At the HSE06 level, C on N's site next to Zr on Al's site in wurtzite AlN in P63mc (charge +1, spin 1/2, about C3v symmetry, nucleus: Zr with 3 N at 2.04 Å and 1 C at 2.10 Å, part of the defect, 2.1 Å from the atom with the most spin) shows a f-orbital spin population in the atom's PAW sphere of 0.002 electrons. At the BEEF-vdW on rev-vdW-DF2 geometries level, an ordered monolayer of the phosphonic acid C10H6F17O3P (R-PO(OH)2 → RPO3H* + H*, R = 1H,1H,2H,2H-perfluorodecyl, H* on a surface anion) on bare MgO(100) (2.84 molecules per nm², 1 per cell) (remark: this kind of calculation missed its lab check; such changes were mostly too negative) shows a work function change upon coating (vacuum level shift, no band bending) of 1.23 eV. According to r2SCAN+rVV10, a loss peak (mostly the antisymmetric C-H stretch of CH2 bonded to two C) in the infrared difference spectrum (after less before, reacting groups only, field normal to the surface, 20 cm-1 line width) of the step O-Ru(EtCp)* + N2H4 → O-Ru(NHNH2)* + EtCpH (earlier: Ru(EtCp)(dmpd) binds at O-H and loses dmpd as Hdmpd; dmpd = 2,4-dimethylpentadienyl) on low-cristobalite SiO2(101) (single-silanol coverage: 4.9 nm⁻²) (lateral cell size 1.6 nm²) (remark: not checked against measurements; the product may have lower forms) has an I_IR lost per cell (one line of equal height) of 4.3 km/mol. At the r2SCAN ΔSCF on HSE06 geometries level, an O atom (bonded to 2 Si at 1.60 to 1.63 Å with an angle of 136°; 4.9 Å from the defect's centre; 1.7 Å into the amorphous SiO2 from the SiO2/HfO2 interface nearest the channel's upper face) at an O vacancy (charge 0; 0.1 Å into the amorphous HfO2 from the SiO2/HfO2 interface nearest the channel's upper face) in a stack of HfO2/SiO2 gate stack on Si(001) (remark: atoms' shifts narrowly missed their lab check; one small model of the interface; includes a wider rearrangement of the stack; atoms move off their sites) shows a ΔBE (O 1s, same atom, with defect minus without) of -0.04 eV. At the r2SCAN level, an O atom (bonded to 2 Ga and 1 Zn at 1.84 to 2.09 Å) in a-In–Ga–Zn–O with cation ratio In:Ga:Zn = 1:3:6 (no defects, quench #7) (remark: such values missed their lab check; a learned potential made the glass) shows an oxygen-17 quadrupolar coupling C_Q of 5.60 MHz and an asymmetry η_Q of the quadrupole coupling tensor of 0.56. At the rev-vdW-DF2 level, the band of the As-H stretch of AsH2 bonded to Si (the lower in wavenumber of 2 such; one mode per cell) at the reacting site after the step AsH3(g) → AsH2* + H* (at the two atoms of one dimer (bare Si and bare Sn)) on clean 2×1-reconstructed Si(001) surface (lateral cell size 2.4 nm²) (remark: not checked against measurements; the product may have lower forms) shows an absolute IR intensity A per cell (E-field perpendicular to the surface) of 0.4 km/mol. At the PBEsol level, polar orthorhombic (Pca21) ZrO2 with Zn on 6.25% of the cation sites and W on 6.25% of the cation sites (stress-free, one quasi-random Zr28Zn2W2O64 cell, uniform polarization reversal with the polar and spacer layers swapping roles) (remark: not checked against measurements) shows an E_reversed − E_initial (dopants fixed in place) of 7.6 meV per formula unit and a half of the polarisation reversal 2P_s along the c-axis of 52.9 μC/cm². At the r2SCAN with HSE06 band edges level, an As substitutional on C (As_C) in monoclinic boron carbide (B4C) in #8 (site 2a, first shell 6 × B at 1.74 Å on average, in the dopant's best-case growth limit, with As at -0.51 eV and C at 0 eV versus their elemental reference phases) (remark: not converged with the cell's size; not checked against measurements) shows a formation energy at the VBM for charge state -2 of 11.91 eV.